Calculated properties

r2SCAN gives LaZrTa3O11 in C2 an average net Bader charge per La atom of 2.25 e, an average net Bader charge per Zr atom of 2.71 e, an average net Bader charge per Ta atom of 3.05 e and an average net Bader charge per O atom of -1.28 e.
r2SCAN+rVV10 gives Ba3Sb2Se7 in C2/c, no. 15 a n(Ba 5p) per atom summed over filled states of 6.0, a centroid of the occupied Ba 5p PDOS (E_VBM = 0) of -12.18 eV, a n(Sb 5s) per atom summed over filled states of 1.8, a centroid of the occupied Sb 5s PDOS (E_VBM = 0) of -8.25 eV, a n(Sb 5p) per atom summed over filled states of 2.6 and a n(Se 4p) per atom summed over filled states of 4.8.
r2SCAN predicts that La3Zn2Ga3 in Cmcm has a DOS at E_F of 0.26 per eV per atom.
r2SCAN gives the 119Sn Mössbauer spectrum of K2SnTeO6 in R3 a Sn isomer shift relative to CaSnO3 or SnO2 of 0.18 mm/s, a QS(Sn) of -0.36 mm/s, an electric field gradient V_zz at Sn of 4.37 ×10²¹ V/m² and a quadrupole asymmetry parameter for tin of 0.00.
r2SCAN gives Sr2Pd4ZnSb3 in P-4m2, no. 115 a DOS at E_F of 0.40 per eV per atom.
r2SCAN+U+rVV10 predicts that Hg2V3Cl8 in C2/m, no. 12 has an on-site magnetic moment m_Hg of -0.06 Bohr magnetons.
r2SCAN gives Mg2HfPd9 in P4/mmm, no. 123 an interband imaginary permittivity ε″ at 3 eV of 11 and an interband imaginary permittivity ε″ at 5 eV of 6.7.
r2SCAN gives MgHfAu4 in C2/m, no. 12 a stiffness coefficient c46 of -9.1 GPa.
r2SCAN gives Mg14HfBi in P-6m2, no. 187 a bulk resistivity times mean free path along the axis where the product is largest of 27.8 ×10⁻¹⁶ Ω m².
r2SCAN predicts that MgAu4Al2 in P63/mmc has a DOS at E_F of 0.20 per eV per atom.
GW (G₀W₀@HSE06) gives ordered CdSnSb0.5As1.5 in C2, no. 5 a computed E_g^dir of 0.18 eV, a quasi-particle pole strength at the valence band top of 0.74 and a renormalisation factor Z at the conduction-band minimum of 0.76.
r2SCAN+U shifted to the HSE06 gap predicts that Sr9Cr5O18 in Cmc21 has a n(0) of 2.01, an ion-clamped dielectric constant of 4.03, an index of refraction at 589 nm of 2.11, a Δn(λ → ∞) of 0.017, an optical birefringence at 589 nm of 0.034 and a direct absorption onset at α = 1 μm⁻¹ of 2.19 eV.
r2SCAN gives V6FeSi in Pm-3, no. 200 a CIE 1976 lightness of 84, an a* coordinate in CIELAB color space of 0.00, a CIELAB b* of 2 and a CIELAB chroma C* of 2.
r2SCAN gives ScHf5P6 in C2/m, no. 12 an average imaginary part of the interband relative permittivity (800–2500 nm) of 12.
r2SCAN gives Zr5Pb3Te in P63/mcm, no. 193 a stiffness coefficient c11 of 195 GPa, a stiffness coefficient c12 of 74.1 GPa, a stiffness coefficient c13 of 58.4 GPa, a stiffness coefficient c33 of 155 GPa and a stiffness coefficient c44 of 53.2 GPa.
r2SCAN gives CaRuF6 in R-3, no. 148 an energy above the hull (EAH) of 0.0 meV/atom, an E_coh per atom of 4.55 eV per atom and a density of 3.54 g/cm^3.
r2SCAN predicts that Sr4PtAg3 in Pmm2 has a ħω_p of 3.76 eV, a root-mean-square Fermi velocity of 5.77 ×10⁵ m/s, an electrical resistivity times electron MFP of 21.3 ×10⁻¹⁶ Ω m², a min. plasma freq. of 2.93 eV, a maximum plasma frequency of 4.65 eV and a product of resistivity and electron mean free path along the most favourable axis of 14.5 ×10⁻¹⁶ Ω m².
r2SCAN gives Sc6InS3 in P21/m, no. 11 a n(Sc 3d) per atom summed over filled states of 2.0, a DOS-weighted average of E − E_F over occupied Sc 3d states of -2.02 eV, a n(In 5s) per atom summed over filled states of 1.3, a DOS-weighted average of E − E_F over occupied In 5s states of -5.54 eV, a n(In 5p) per atom summed over filled states of 2.7 and a DOS-weighted average of E − E_F over occupied In 5p states of -1.70 eV.
HSE06 gives LuGaF6 in Fm-3m, no. 225 a computed E_g^dir of 8.88 eV, a computed fundamental gap including spin–orbit effects of 8.79 eV and a computed SOC-corrected minimum direct gap of 8.87 eV.
r2SCAN gives Cs2AcIO6 in R-3m a n(Cs 5p) per atom summed over filled states of 5.9, a centroid of the occupied Cs 5p PDOS (E_VBM = 0) of -6.94 eV, a n(Ac 6d) per atom summed over filled states of 1.2, a centroid of the occupied Ac 6d PDOS (E_VBM = 0) of -3.15 eV, a n(Ac 5f) per atom summed over filled states of 0.5 and a centroid of the occupied Ac 5f PDOS (E_VBM = 0) of -2.52 eV.
r2SCAN gives Ca2Pd3CuSn4 in P-4m2, no. 115 a V/N of 22 Å³ per atom.
r2SCAN predicts that Cu2AsS3 in Cmc21, no. 36 has a bulk modulus of 61 GPa.
r2SCAN+rVV10 predicts that Sr2La4Sb3O2 in I4/mmm, no. 139 has a reflectance (λ = 450 nm) of 36 %, a reflectance (λ = 550 nm) of 28 %, a reflectance (λ = 633 nm) of 22 % and a reflectance (λ = 650 nm) of 23 %.
r2SCAN+rVV10 predicts that C6H4Cu2N4S2 in P21/c has a stiffness coefficient c11 of 58.9 GPa, a stiffness coefficient c12 of 11.9 GPa, a stiffness coefficient c13 of 17.0 GPa, a stiffness coefficient c22 of 20.8 GPa, a stiffness coefficient c23 of 17.6 GPa and a stiffness coefficient c33 of 24.8 GPa.
r2SCAN+U gives Ba2FeMoO6 in Immm a m_e* of 1.40 m0.
r2SCAN+rVV10 predicts that C12H10Na2O6P2 in C2/c has a splitting of the top two valence bands of 0.00 eV.
r2SCAN predicts that Sc4Ni2RhCu in R-3m has a bulk modulus of 117 GPa.
r2SCAN predicts that La2Zn4Ga3Sn in P-4m2, no. 115 has an interband imaginary permittivity ε″ at 3 eV of 19 and an interband imaginary permittivity ε″ at 5 eV of 7.5.
r2SCAN predicts that La2GeS5 in Pbam, no. 55 has a nearest-neighbour Ge–S distance of 2.40 angstrom and a nearest-neighbour La–S distance of 2.83 angstrom.
r2SCAN+U predicts that RbNiCrF6 in P312, no. 149 has a m_h (∥ ab) of 28 m0 and a m*_h,∥c of 45 m0.
r2SCAN predicts that La2IrGa3 in Cm, no. 8 has a density of states at the Fermi energy including spin-orbit interaction of 0.59 per eV per atom.
r2SCAN predicts that Ti6MnTe2 in P-62m, no. 189 has a n(Ti 3d) per atom summed over filled states of 3.1, a DOS-weighted average of E − E_F over occupied Ti 3d states of -1.54 eV, a n(Mn 3d) per atom summed over filled states of 5.8, a DOS-weighted average of E − E_F over occupied Mn 3d states of -2.31 eV, a n(Te 5s) per atom summed over filled states of 1.6 and a DOS-weighted average of E − E_F over occupied Te 5s states of -13.33 eV.